crystal  case  functional  shortest bond length Ru-Ru [Å]  longest bond length Ru-Ru [Å]  bond length Ru-N (to the adsorbate) [Å]
Ru(0001) (clean surface)  surface Ru atom (bonded to 9 Ru, and to N of the adsorbate; 0.1 Å above the adsorbate-free surface's top heavy atom; one of 2 alike) beside intact adsorbed Ti(NMe2)4, adsorbed at an areal density of 0.99/nm²  r2SCAN+rVV10  2.65  2.85  2.17